crystal & case & theory & result \\
\hline
transition state for the gas-phase ligand-exchange reaction SiH2I2 + SiCl4 → SiHClI2 + SiHCl3 & singlet PES & ωB97X-D3(BJ) & Si-H distance (forming bond) 1.61 Å; Si-H Mayer bond order (forming bond) 0.53 \\
first transition state in the aqueous cleavage of the Si-H bond of SiH(GeH3)(OH)-H (a cluster model of SiGe) by HF2⁻ & 3 further explicit waters, etchant at 1 mol/L, associative path; at this point: Si-F forms & B3LYP-D4/C-PCM & Si-H distance (bond to the leaving group) 1.482 Å; magnitude of the imaginary frequency 145 cm-1; Si-F distance (forming bond) 2.320 Å; angle between the forming bond and the bond to the leaving group 79 degrees \\